DFT (LDA) gives SrCo2Ge2 (I4/mmm) a density of 7.12 g/cm³, an energy above competing phases of -66 meV/atom and a states at Fermi level of 0.38 per eV per atom.

r2SCAN+rVV10 predicts that Rb2Sn(OH)6 (R-3, #148) has a density of 3.93 g/cm³, an energy above competing phases of -29 meV/atom and a cohesive energy of 3.90 eV/atom.

r2SCAN+rVV10 predicts that LiBiSnTe3 (Imm2, #44) has a density of 6.57 g/cm³, an energy above competing phases of 22 meV/atom, a cohesive energy of 3.01 eV/atom and a states at Fermi level of 0.03 per eV per atom.

DFT (r2SCAN) predicts that double perovskite Ca3WO6 has a density of 5.17 g/cm³, an energy above competing phases of 8 meV/atom and a cohesive energy of 6.19 eV/atom.

DFT (r2SCAN) gives Au2As2P (C2/m, #12) a density of 8.80 g/cm³ and a cohesive energy of 3.21 eV/atom.

DFT (r2SCAN) gives HfTiN (I4_1md, #109) a density of 9.38 g/cm³, an energy above competing phases of 77 meV/atom, a cohesive energy of 6.61 eV/atom and a states at Fermi level of 0.45 per eV per atom.

r2SCAN+U predicts that CdNi2O4 (I41/amd) has a density of 6.35 g/cm³ and an energy above competing phases of 29 meV/atom.

DFT (r2SCAN) gives SrFe2OS2 (Pmmn, #59) a density of 4.13 g/cm³, an energy above competing phases of -7 meV/atom and a cohesive energy of 4.80 eV/atom.

r2SCAN+rVV10 predicts that Sb2Se2S (Pnma, #62) has a density of 5.45 g/cm³, an energy above competing phases of 5 meV/atom and a cohesive energy of 3.09 eV/atom.

vdW-DF3-opt2 gives SnSb2Te4 (R-3m, #166) a density of 6.39 g/cm³ and an energy above competing phases of 1 meV/atom. Experiment gives it a density of 6.493 g/cm³ (trigonal, calculated from lattice parameters).

DFT (r2SCAN) predicts that SrCdF4 (I41/a) has a density of 5.25 g/cm³, an energy above competing phases of 22 meV/atom and a cohesive energy of 4.39 eV/atom.

DFT (r2SCAN) predicts that ZrNbSb (I4/mmm) has a density of 7.99 g/cm³, an energy above competing phases of -10 meV/atom, a cohesive energy of 5.52 eV/atom and a states at Fermi level of 0.58 per eV per atom.

DFT (r2SCAN) predicts that Sc7C5 (C2/m, #12) has a density of 3.66 g/cm³, an energy above competing phases of 84 meV/atom, a cohesive energy of 6.06 eV/atom and a states at Fermi level of 0.39 per eV per atom.

DFT (r2SCAN) gives Nd3AgGeSe7 (P63) a density of 6.36 g/cm³ and an energy above competing phases of -33 meV/atom.

DFT (r2SCAN) gives ZrRh2Cu (P4/mmm, #123) a density of 10.15 g/cm³, an energy above competing phases of -32 meV/atom, a cohesive energy of 5.77 eV/atom and a states at Fermi level of 0.72 per eV per atom.

DFT (r2SCAN) predicts that KBaTa2O6 (Fm-3m, #225) has a density of 7.97 g/cm³, an energy above competing phases of 1 meV/atom, a cohesive energy of 6.65 eV/atom and a states at Fermi level of 0.18 per eV per atom.